DFT-r2SCAN run on Hf2NiPdCu2Al2 (P-4m2) finished: real part of the dielectric function at 633 nm = -2.2, imaginary part of the relative permittivity at 633 nm = 14
DFT-r2SCAN run on SrRuPdSn2 (P4/nmm) finished: elastic shear modulus = 29.1 GPa, elastic modulus = 78.5 GPa, Poisson's coefficient ν = 0.35, crystal density = 7.73 g/cm³, bulk modulus B = 86.9 GPa, universal elastic anisotropy (A_U) = 0.28
DFT-r2SCAN run on YCo2P2 (I4/mmm) finished: elastic shear modulus = 110 GPa, elastic modulus = 267 GPa, Poisson's coefficient ν = 0.21, crystal density = 6.50 g/cm³, bulk modulus B = 155 GPa, universal elastic anisotropy (A_U) = 0.14
r2SCAN shifted to the HSE06 gap run on K2Ca(SeO3)2 (R-3m) finished: n(0) = 1.72, optical permittivity ε_opt = 2.96, refractive index at a wavelength of 589 nm = 1.75, Δn (long-wavelength limit) = 0.145, birefringence at a wavelength of 589 nm = 0.156, V-number = 42
DFT-r2SCAN run on B-V2O5 finished: electron occupation of the 3d subshell per vanadium atom = 2.9, occupied V 3d band centre relative to the VBM = -3.60 eV, electron occupation of the 2p subshell per oxygen atom = 4.7, occupied O 2p band centre relative to the VBM = -2.75 eV
r2SCAN shifted to the HSE06 gap run on lead vanadate fluorapatite (Pb5V3O12F) finished: n_o(589 nm) = 2.26, refractive index n_c at 589 nm = 2.24
DFT-r2SCAN run on MgCu2Ga (P6_3/mmc) finished: Cu-3d N(E_F) per eV per Cu atom = 0.075, Ga-4s N(E_F) per eV per Ga atom = 0.051, Ga-4p N(E_F) per eV per Ga atom = 0.47
DFT-r2SCAN run on Ce3ON2 (Immm) finished: average Bader volume per Ce atom = 18.6 Å^3, average Bader volume per O atom = 12.8 Å^3, average Bader volume per N atom = 14.4 Å^3
DFT-r2SCAN run on γ′-Ni3Al finished: magnetic moment per atom = 0.2 μB per atom; vs observed: saturation moment per atom 0.0563 μB (magnetization measurement)
DFT-r2SCAN run on CaLaAg4 (Imm2) finished: average Bader volume per Ca atom = 15.2 Å^3, average Bader volume per La atom = 24.2 Å^3, average Bader volume per Ag atom = 25.8 Å^3
DFT-r2SCAN run on IrPd5 (Cmmm) finished: elastic shear modulus = 68.9 GPa, elastic modulus = 186 GPa, Poisson's coefficient ν = 0.35, crystal density = 13.6 g/cm³, bulk modulus B = 201 GPa, universal elastic anisotropy (A_U) = 0.67
DFT-r2SCAN run on SrAu2Al5 (Immm) finished: worst-axis resistivity scaling figure of merit ρ_0 × λ = 23.7 ×10⁻¹⁶ Ω m²